Computed values

Crystal & Space group & Theory & Result \\
\hline
Zr$_{2}$Rh$_{2}$Ag intermetallic & P4/mbm, No. 127 & r²SCAN & average QTAIM charge of Zr 1.64 e; average QTAIM charge of Rh -1.43 e; average QTAIM charge of Ag -0.42 e \\
InGa3 & Cmcm & r²SCAN & L* 95; a* coordinate in CIELAB color space 0.00; b* value 0.00; CIELAB chroma 0.00 \\
AgCoO2 & P63/mmc & HSE06 & calculated E$_{g}$ (direct) 3.52 eV; calculated energy gap including spin-orbit interaction 2.74 eV \\
TiVRhAl & F-43m & r²SCAN & average volume of titanium atoms by Bader partitioning 10.1 Å3; average volume of vanadium atoms by Bader partitioning 13.1 Å3; average volume of rhodium atoms by Bader partitioning 25.4 Å3; average volume of aluminum atoms by Bader partitioning 9.4 Å3 \\